Simulation summary

formula  system  functional  maximum C-Ge-O angle [degrees]
gaseous GeMe3(OMe)  name: methoxytrimethylgermane  ωB97X-D3(BJ)  109